{"compound": "Nb2Se3(10-1) grown on AgGaSe2(110)", "method": "r2SCAN+rVV10", "minimum interfacial distance [Å]": 3.10, "interface dipole [eV]": 0.13}
{"compound": "TiW(110) [bcc (110)] grown on KErTe2(10-14)", "method": "r2SCAN+rVV10", "minimum interfacial distance [Å]": 2.80, "interface dipole [eV]": 1.58}